With DFT (r2SCAN), we obtain for La2Cu3ZnAl4 in P-4m2, #115 (remark: metallic, and in good metals electrons carry most of the heat) a bulk-to-shear modulus ratio of 1.91, a longitudinal speed of sound of 5.13 km/s, a transverse speed of sound of 2.85 km/s, a mean sound speed of 3.17 km/s, a θ_D of 354 K and a κ_min of 0.85 W m-1 K-1.
With r2SCAN+rVV10, we obtain for NiSeCl in Pmmn (remark: metallic, and in good metals electrons carry most of the heat) a bulk-to-shear modulus ratio of 1.47, a longitudinal speed of sound of 3.76 km/s, a transverse speed of sound of 2.25 km/s, a mean sound speed of 2.49 km/s, a θ_D of 277 K and a κ_min of 0.64 W m-1 K-1.
With r2SCAN+rVV10, we obtain for C6H15BrN3NaO3 in P31c, #159 a bulk-to-shear modulus ratio of 1.91, a longitudinal speed of sound of 4.53 km/s, a transverse speed of sound of 2.51 km/s, a mean sound speed of 2.80 km/s, a θ_D of 411 K and a κ_min of 1.3 W m-1 K-1.
With DFT (r2SCAN), we obtain for Zn2Ga5Al4 in P-1, #2 (remark: metallic, and in good metals electrons carry most of the heat) a bulk-to-shear modulus ratio of 11.1, a longitudinal speed of sound of 3.85 km/s, a transverse speed of sound of 1.09 km/s, a mean sound speed of 1.24 km/s, a θ_D of 146 K and a κ_min of 0.52 W m-1 K-1.
Calculations on AgFe(SeO3)2 in Pna21 with r2SCAN+U yield a bulk-to-shear modulus ratio of 2.30, a longitudinal speed of sound of 4.21 km/s, a transverse speed of sound of 2.21 km/s, a mean sound speed of 2.47 km/s, a θ_D of 304 K and a κ_min of 0.82 W m-1 K-1.
With DFT (r2SCAN), we obtain for Ni5AlSe8 in F-43m, #216 (remark: metallic, and in good metals electrons carry most of the heat) a bulk-to-shear modulus ratio of 2.37, a longitudinal speed of sound of 4.62 km/s, a transverse speed of sound of 2.40 km/s, a mean sound speed of 2.69 km/s, a θ_D of 301 K and a κ_min of 0.74 W m-1 K-1.
With DFT (r2SCAN), we obtain for MgAu7Al2 in I4/mmm (remark: metallic, and in good metals electrons carry most of the heat) a bulk-to-shear modulus ratio of 4.33, a longitudinal speed of sound of 3.43 km/s, a transverse speed of sound of 1.44 km/s, a mean sound speed of 1.63 km/s, a θ_D of 185 K and a κ_min of 0.51 W m-1 K-1.
Calculations on MgIn4 in P4/mmm with DFT (r2SCAN) (remark: metallic, and in good metals electrons carry most of the heat) yield a bulk-to-shear modulus ratio of 5.11, a longitudinal speed of sound of 2.93 km/s, a transverse speed of sound of 1.15 km/s, a mean sound speed of 1.31 km/s, a θ_D of 134 K and a κ_min of 0.34 W m-1 K-1.
With r2SCAN+rVV10, we obtain for Y6BiAs3P2 in C2/m, #12 (remark: metallic, and in good metals electrons carry most of the heat) a bulk-to-shear modulus ratio of 1.48, a longitudinal speed of sound of 5.18 km/s, a transverse speed of sound of 3.09 km/s, a mean sound speed of 3.42 km/s, a θ_D of 348 K and a κ_min of 0.74 W m-1 K-1.
Calculations on BaZn2In2 in I4/mmm, #139 with DFT (r2SCAN) (remark: metallic, and in good metals electrons carry most of the heat) yield a bulk-to-shear modulus ratio of 1.50, a longitudinal speed of sound of 3.69 km/s, a transverse speed of sound of 2.19 km/s, a mean sound speed of 2.43 km/s, a θ_D of 246 K and a κ_min of 0.52 W m-1 K-1.
With DFT (r2SCAN), we obtain for LaMgZr2 in P4mm, #99 (remark: metallic, and in good metals electrons carry most of the heat) a bulk-to-shear modulus ratio of 1.96, a longitudinal speed of sound of 4.04 km/s, a transverse speed of sound of 2.23 km/s, a mean sound speed of 2.48 km/s, a θ_D of 248 K and a κ_min of 0.53 W m-1 K-1.
With DFT (r2SCAN), we obtain for spinel CdAl2Se4 a bulk-to-shear modulus ratio of 2.48, a longitudinal speed of sound of 4.69 km/s, a transverse speed of sound of 2.40 km/s, a mean sound speed of 2.69 km/s, a θ_D of 282 K and a κ_min of 0.65 W m-1 K-1.
Calculations on CaRu2Al10 in Cmcm with DFT (r2SCAN) (remark: metallic, and in good metals electrons carry most of the heat) yield a bulk-to-shear modulus ratio of 1.59, a longitudinal speed of sound of 7.24 km/s, a transverse speed of sound of 4.23 km/s, a mean sound speed of 4.69 km/s, a θ_D of 552 K and a κ_min of 1.4 W m-1 K-1.
With DFT (r2SCAN), we obtain for SrRh3Ga2 in P6/mmm (remark: metallic, and in good metals electrons carry most of the heat) a bulk-to-shear modulus ratio of 2.04, a longitudinal speed of sound of 5.13 km/s, a transverse speed of sound of 2.80 km/s, a mean sound speed of 3.12 km/s, a θ_D of 357 K and a κ_min of 0.88 W m-1 K-1.
With DFT (r2SCAN), we obtain for Heusler LiAg2Sn in Fm-3m (remark: metallic, and in good metals electrons carry most of the heat) a bulk-to-shear modulus ratio of 3.69, a longitudinal speed of sound of 3.47 km/s, a transverse speed of sound of 1.55 km/s, a mean sound speed of 1.75 km/s, a θ_D of 198 K and a κ_min of 0.53 W m-1 K-1.
Calculations on TiTaAl2 in P4/mmm with DFT (r2SCAN) (remark: metallic, and in good metals electrons carry most of the heat) yield a bulk-to-shear modulus ratio of 1.80, a longitudinal speed of sound of 5.91 km/s, a transverse speed of sound of 3.34 km/s, a mean sound speed of 3.71 km/s, a θ_D of 437 K and a κ_min of 1.1 W m-1 K-1.